1. ordered In₀.₅Al₀.₅Sb₀.₅As₀.₅ (space group Pmm2): PET-OMat-S (machine-learned potential) E_form -0.2 eV per atom
2. Cu₂InSn (space group Pmc2₁): LDA (remark: doubtful: it includes the strain energy of another functional's geometry) E_form 0.1 eV per atom
3. TaGe (space group Immm): revTPSS (remark: doubtful: it includes the strain energy of another functional's geometry) E_form -0.3 eV per atom
4. CaLu₂TiP₄ (space group P2/m): PBEsol E_form -1.3 eV per atom
5. PdNi3Ge2 (space group P4mm): PET-OMat-S (machine-learned potential) E_form -0.3 eV per atom
6. Co₂Cu₃In₅ (space group P3m1): PET-OMat-S (machine-learned potential) E_form 0.3 eV per atom
7. PbHgSeTe (space group Pmm2): PBEsol E_form -0.1 eV per atom
8. K2LiRhF6 (space group Fm-3m): HSE06 E_form -2.6 eV per atom
9. Sn₃MoSe₂Te₆ (space group P3m1): SevenNet-0 (machine-learned potential) (remark: doubtful: it includes the strain energy of another functional's geometry) E_form -0.1 eV per atom
10. Sr₃Mg₂Li₂As₄ (space group P-3m1): WC (remark: doubtful: it includes the strain energy of another functional's geometry) E_form -1.1 eV per atom
11. Na₂PdF₃Cl (space group Amm2): r2SCAN E_form -2.1 eV per atom
12. PdInCl₆ (space group P-1): PET-OMAD-S (machine-learned potential) E_form -0.7 eV per atom
13. RhNiSi₃Ge (space group Pm): r2SCAN E_form -0.4 eV per atom
14. Yb₄SiSe₃ (space group P2/c): PBEsol E_form -1.5 eV per atom
15. TiTaNi5Pt (space group Pmm2): PBEsol E_form -0.4 eV per atom
16. Y₄SnSbS₂ (space group P2/m): HSE06 E_form -1.6 eV per atom